thin Al2O3 layer, melted and quenched, on top of an fcc-Cu(100) surface, layer of 49 atoms per nm², mean of 2 samples, 102 Å² surface cell by r2SCAN (remark: a learned potential made the layer) -> average Cu–Al bond length between deposited atoms and the substrate 2.77 Å, average Cu–O bond length between deposited atoms and the substrate 2.13 Å